* Ta3WS6Se2 in Imm2, neutral Se-on-S antisite (next to 2 Ta and 1 W), 24-atom cell, from the pure elements: r2SCAN+D3(BJ) energy of formation 0.52 eV
* Fr2AsCl5 in No. 107, neutral V_Cl (site 1 of 2), 32-atom cell, chemical potentials of the pure elements: N12 (remark: doubtful: it includes the strain energy of another functional's geometry) energy of formation 1.92 eV
* Al3NiRh2TiHf2 in No. 38, neutral V_Rh, 27-atom cell, chemical potentials of the pure elements: HSE06 (remark: doubtful: it includes the strain energy of another functional's geometry) energy of formation 3.62 eV
* Sc2C in No. 166, neutral V_Sc, 36-atom host supercell, Sc-rich regime: SevenNet-l3i5 (machine-learned potential) energy of formation 2.90 eV
* CuAuCa2P2 in No. 187, neutral Au_Ca, 24-atom cell, chemical potentials of the pure elements: rev-vdW-DF2 (remark: doubtful: it includes the strain energy of another functional's geometry) energy of formation 3.35 eV
* Sr3SbBr3 in No. 221, neutral V_Sr, 28-atom cell, chemical potentials of the pure elements: PBEsol energy of formation 4.61 eV
* Hf2Zr3C2N3 in Cm, neutral N vacancy (site 3 of 3), 30-atom cell, from the pure elements: HSE06 (remark: doubtful: it includes the strain energy of another functional's geometry) energy of formation 2.94 eV
* Hf2PbCaO6 in No. 44, neutral V_O (site 1 of 3), 40-atom cell, chemical potentials of the pure elements: r²SCAN energy of formation 6.39 eV
* AlCr7VTa3 in No. 156, neutral Vac_Cr (site 2 of 3), 36-atom cell, chemical potentials of the pure elements: GAM (remark: doubtful: it includes the strain energy of another functional's geometry) energy of formation 3.55 eV
* Ga2B3P5 in No. 44, neutral V_B (site 2 of 2), 30-atom cell, chemical potentials of the pure elements: vdW-DF3-opt2 (remark: doubtful: it includes the strain energy of another functional's geometry) energy of formation 2.81 eV
* H2Ti6O13 in No. 12, neutral V_H, 42-atom cell, chemical potentials of the pure elements: HSE06 energy of formation 3.37 eV
* Zn2CdS3 in No. 160, neutral S_i, 24-atom cell, chemical potentials of the pure elements: LDA (remark: doubtful: it includes the strain energy of another functional's geometry) energy of formation 1.19 eV
* Mo2BiCuO8 in No. 1, neutral Bi_i, 36-atom cell, chemical potentials of the pure elements: optPBE-vdW (remark: doubtful: it includes the strain energy of another functional's geometry) energy of formation 2.68 eV
* ZnMg4Sr in No. 51, neutral Sr_Mg (next to 8 Mg, 2 Sr and 2 Zn), 24-atom cell, chemical potentials of the pure elements: rev-vdW-DF2 (remark: doubtful: it includes the strain energy of another functional's geometry) energy of formation 0.55 eV
* ordered Sc0.75Ga0.25N in No. 65, neutral V_N (next to 1 Ga and 5 Sc), 32-atom cell, chemical potentials of the pure elements: r²SCAN energy of formation 3.96 eV
* Ga2Pd4YCa in No. 187, neutral V_Ga, 32-atom cell, chemical potentials of the pure elements: HSE06 (remark: doubtful: it includes the strain energy of another functional's geometry) energy of formation 2.26 eV
* ordered HfSe1.4Te0.6 in No. 8, neutral Te_i, 30-atom cell, chemical potentials of the pure elements: HSE06+D3(BJ) (remark: doubtful: it includes the strain energy of another functional's geometry) energy of formation 1.65 eV
* Ga12TiY3 in No. 123, neutral V_Ga (site 3 of 5), 32-atom cell, chemical potentials of the pure elements: r2SCAN+D3(BJ) energy of formation 0.75 eV
* monoclinic V6C5 in No. 12, neutral Vac_C (site 2 of 3), 33-atom host supercell, V-rich regime: r²SCAN energy of formation 0.15 eV
* AuIr2La3Mg3 in No. 157, neutral Mg_i, 27-atom cell, chemical potentials of the pure elements: PET-MAD-S 1.6 (machine-learned potential) energy of formation 2.32 eV
* Al7P3As4 in No. 1, neutral V_Al (site 6 of 7), 28-atom cell, chemical potentials of the pure elements: AM05 (remark: doubtful: it includes the strain energy of another functional's geometry) energy of formation 4.27 eV
* MnMg2Se3 in No. 8, neutral V_Se (next to 2 Mg and 2 Mn), 30-atom cell, chemical potentials of the pure elements: PET-OMat-S (machine-learned potential) (remark: not the ground state) energy of formation 3.90 eV
* Ni3Pd3FeMn in No. 99, neutral Pd_Fe, 32-atom cell, chemical potentials of the pure elements: r²SCAN energy of formation 0.84 eV
* Ga2Cu3Y in No. 65, neutral V_Ga, 36-atom cell, chemical potentials of the pure elements: PBEsol energy of formation 1.88 eV
* ZrO2 in No. 12, neutral V_Zr (site 1 of 2), 36-atom host supercell, O-rich regime: r2SCAN+D3(BJ) energy of formation 7.79 eV
* AlFeF6 in No. 163, neutral Fe_Al, 48-atom cell, chemical potentials of the pure elements: HSE06 (remark: doubtful: two programs disagree under PBEsol) energy of formation 4.33 eV
* Au2IrSc in No. 123, neutral V_Sc, 32-atom cell, chemical potentials of the pure elements: HSE06 (remark: doubtful: it includes the strain energy of another functional's geometry) energy of formation 4.65 eV
* Al2Cu3CoHf2 in No. 156, neutral V_Al (next to 3 Co and 3 Cu), 32-atom cell, chemical potentials of the pure elements: PET-OMat-S (machine-learned potential) energy of formation 3.08 eV
* La8As5S3 in R-3m, neutral La interstitial, 32-atom cell, from the pure elements: optB88-vdW (remark: doubtful: it includes the strain energy of another functional's geometry) energy of formation 4.57 eV
* SnTaHfSe6 in No. 8, neutral H_i, 27-atom cell, chemical potentials of the pure elements: MACE-MPA-0 (machine-learned potential) (remark: doubtful: it includes the strain energy of another functional's geometry) energy of formation 0.43 eV
* WTi3GeSi7 in No. 3, neutral V_Si (site 5 of 7), 36-atom cell, chemical potentials of the pure elements: r2SCAN+SOC (remark: doubtful: it includes the strain energy of another functional's geometry) energy of formation 2.10 eV
* CuAg4 in No. 139, neutral V_Ag (next to 8 Ag and 4 Cu), 25-atom host supercell, Cu-rich regime: BEEF-vdW energy of formation 0.94 eV